α-PbCsI3 in Pm-3m
functional: r2SCAN
directional harmonic mean hole mass ⟨1/mh*⟩⁻¹: 0.153 m_e